Simulation summary

Task: estimate the r²SCAN result for the (100) surface of Bi6ZnO8(SO4)2 (C2) (ending in O over O, from the bulk band edges).
Answer: valence band maximum below the vacuum level 6.06 eV

Task: estimate the r²SCAN result for the (010) face of Cr2O16P5 (P2/c, #13) (terminated by 2 P over 4 O, from the bulk band edges).
Answer: valence band maximum below the vacuum level 7.59 eV

Q: What does HSE06 give for the (100) face of 3C-CSi (F-43m, #216) (terminated by C over Si, from the bulk band edges)?
A: The valence band maximum below the vacuum level is 6.36 eV.
As measured, CSi (cubic, F-43m) has an ionisation energy of 7 eV (photoemission threshold).

Task: estimate the r²SCAN result for the (100) face of AsGa4P3 (P-43m, #215) (terminated by half a plane of AsP over 2 Ga, from the bulk band edges).
Answer: valence band maximum below the vacuum level 5.47 eV

Task: estimate the HSE06 result for the (0001) face of MoS4W (P-3m1, #164) (terminated by S over Mo, S, S and W, from the bulk band edges).
Answer: valence band maximum below the vacuum level 5.57 eV

Task: estimate the r²SCAN+rVV10 result for the (100) surface of BaAg2SnSe2S2 (C2) (ending in Ag over SeS, from the bulk band edges).
Answer: valence band maximum below the vacuum level 4.65 eV

Q: What does HSE06 give for the (001) face of Cl3CuRb (C2/c, #15) (terminated by Cl over Cu, from the bulk band edges)?
A: The valence band maximum below the vacuum level is 8.45 eV.

Task: estimate the r²SCAN result for the (10-10) surface of Ba7Nb(BO3)6 (R-3) (ending in 2 O over BaB2O, from the bulk band edges).
Answer: valence band maximum below the vacuum level 2.04 eV

Q: What does HSE06 give for the (11-1) face of Ag2CuF7Fe (C2/c, #15) (terminated by 2 F over F, from the bulk band edges)?
A: The valence band maximum below the vacuum level is 7.67 eV.

Task: estimate the HSE06 result for the (110) face of BaMg2O7Ti2 (Imm2, #44) (terminated by half a plane of O over Ba, from the bulk band edges).
Answer: valence band maximum below the vacuum level 4.77 eV

Task: estimate the r²SCAN result for the (010) face of CdO2Zn (Pna2_1, #33) (terminated by O over CdZn, from the bulk band edges).
Answer: valence band maximum below the vacuum level 5.96 eV

Task: estimate the HSE06 result for the (001) face of CdCu2SeSnTe3 (Cm, #8) (terminated by half a plane of Cu over TeSe, from the bulk band edges).
Answer: valence band maximum below the vacuum level 5.18 eV

Task: estimate the HSE06 result for the (110) face of Ge4Se3Te (Pmn2_1, #31) (terminated by Se over Ge, from the bulk band edges).
Answer: valence band maximum below the vacuum level 4.78 eV

Task: estimate the HSE06 result for the (100) face of MgO2Zn (Pmc2_1, #26) (terminated by MgO over ZnO, from the bulk band edges).
Answer: valence band maximum below the vacuum level 6.27 eV

Task: estimate the HSE06 result for the (11-20) surface of Mg3MnH7 (P63/mmc) (ending in half a plane of H over Mg3MnH3, from the bulk band edges).
Answer: valence band maximum below the vacuum level 5.20 eV

Task: estimate the r²SCAN+rVV10 result for the (100) surface of α-MoO3 (Pnma) (ending in O over Mo, from the bulk band edges).
Answer: valence band maximum below the vacuum level 8.87 eV
As measured, MoO3 (Pnma) has an ionisation energy of 9.5 eV.